Simulation summary

Compound  System  Method  Remark  Result
Si(110), with one H on each top Si atom  etch step H(g) → H (on the site's own Si), with the surface's Si-Si (the named bond) parted (the first reaction of H• near the Si-Si back bond of (*Si)(*SiH)SiH2; once the site has reacted with 1 H2), 1.25 nm² cell  HSE06-D3(BJ)//r2SCAN+rVV10  its k-points omit Γ, so the gap may be too wide  theoretical thin-slab bandgap (before the etch step, surface states included) 2.51 eV; E_HOMO (slab, before reaction, vs. vacuum) -5.56 eV; energy of the lowest unoccupied state of the initial slab, referenced to vacuum -3.05 eV; theoretical HOMO–LUMO gap of the thin slab with the reaction products adsorbed, including surface states 1.51 eV
OH-terminated α-cristobalite SiO₂(101) with 4.9 OH nm⁻² as single silanols  reaction O-H* + BMe3 → O-BMe2* + CH4 (first ligand exchange), computational cell spanning 1.63 nm^2  HSE06-D3(BJ)//r2SCAN+rVV10  -  theoretical electronic gap of the thin slab model with its surface states prior to the reaction step 7.75 eV; pre-reaction HOMO level of the slab relative to E_vac -9.19 eV; E_LUMO of the slab vs. vacuum (before the step) -1.44 eV; theoretical HOMO–LUMO gap of the thin slab at the TS (including surface states) 6.88 eV; theoretical thin-slab Eg including surface states after reaction and desorption of any gaseous byproduct 6.90 eV; vacuum-referenced highest occupied level of the reacted slab once any volatile product has desorbed -8.19 eV